hybrid DFT (HSE06) predicts that In2GaN2As in P3m1, No. 156 has a compression modulus of 109 GPa.
SevenNet-0 (machine-learned potential) gives AlLaSn in P6_3/mmc, No. 194 a compression modulus of 56 GPa.
MACE-MPA-0 (machine-learned potential) gives BaSrNi2Si2 in Imma, No. 74 (remark: doubtful: it relaxed to a cell whose proportions differ from the given one's by over 8%) a compression modulus of 21 GPa.
SevenNet-l3i5 (machine-learned potential) predicts that PbMn2O6 in P-31m, No. 162 (remark: not the ground state) has a compression modulus of 121 GPa.
When GeO2 (rutile, P42/mnm) is measured, the bulk modulus is 258.85 GPa (293 K, adiabatic, Hill average of single-crystal constants, ultrasonic pulse). DFT (PBEsol) predicts that cristobalite-type GeO2 in P4_12_12, No. 92 has a compression modulus of 20 GPa.
DFT (PBEsol) gives K2CdSnCl6 in R-3, No. 148 a compression modulus of 28 GPa.
DFT (PBEsol) predicts that Co9CuPd2 in Immm, No. 71 has a compression modulus of 222 GPa.
PET-OMAD-S (machine-learned potential) predicts that RbTlTe in R3m has a compression modulus of 16 GPa.
PET-OMat-S+D3(BJ) (machine-learned potential) predicts that BaCaAs2 in P-6m2, No. 187 has a compression modulus of 40 GPa.
DFT (r2SCAN) gives Cu3Ge in Pm-3m, No. 221 a compression modulus of 142 GPa.
MACE-MPA-0 (machine-learned potential) gives CsLiSO4 in F-43m a compression modulus of 39 GPa.
PET-MAD-S 1.6 (machine-learned potential) gives LuTeF in R-3m a compression modulus of 65 GPa.
DFT (PBEsol) predicts that BeCdSi2As4 in I-4, No. 82 has a compression modulus of 74 GPa.
PET-OMat-S (machine-learned potential) predicts that CaYAg2Ge2 in P-3m1 has a compression modulus of 59 GPa.
MACE-MPA-0 (machine-learned potential) predicts that TiZrMoSi6 in P2, No. 3 has a compression modulus of 188 GPa.
DFT (PBEsol) gives Sc2PSe in P4/mmm, No. 123 a compression modulus of 100 GPa.
DFT (PBEsol) predicts that Ta3NbGa4 in Cm, No. 8 has a compression modulus of 182 GPa.
DFT (PBEsol) gives TiPt2Ge3 in Pm, No. 6 a compression modulus of 128 GPa.
DFT (PBEsol) predicts that LiCuAl2SeTe3 in P1, No. 1 has a compression modulus of 45 GPa.
DFT (PBEsol) gives Li5InO4 in C2/m, No. 12 a compression modulus of 75 GPa.
DFT (PBEsol) predicts that Sc3RhAl3Si2 in P-62m has a compression modulus of 118 GPa.
MACE-MPA-0 (machine-learned potential) predicts that LaBiFeAlO6 in R3, No. 146 (remark: not the ground state) has a compression modulus of 137 GPa.
PET-OMat-S (machine-learned potential) gives Ca2Rh3Cu in R-3m, No. 166 a compression modulus of 107 GPa.
DFT (PBEsol) gives LiCd2AlSe4 in I-42m, No. 121 a compression modulus of 44 GPa.
SevenNet-l3i5 (machine-learned potential) predicts that YCuSnSeS2 in Cc has a compression modulus of 38 GPa.
hybrid DFT (HSE06) predicts that Ca2AuCu in Fm-3m, No. 225 has a compression modulus of 42 GPa.
DFT (PBEsol) predicts that Al8As3N5 in I-4m2, No. 119 has a compression modulus of 123 GPa.
PET-MAD-S 1.6 (machine-learned potential) predicts that Ca3S2Se in P-3m1 has a compression modulus of 56 GPa.
PET-OMAD-S (machine-learned potential) gives NiAl5 in C2/m a compression modulus of 108 GPa.
MACE-MPA-0 (machine-learned potential) predicts that Zr2NbPd in P4/mmm, No. 123 has a compression modulus of 125 GPa.
hybrid DFT (HSE06) predicts that CrNi3Zn2 in P4/mmm, No. 123 has a compression modulus of 184 GPa.
MACE-MPA-0 (machine-learned potential) gives Mg6PbO8 in Fm-3m, No. 225 a compression modulus of 120 GPa.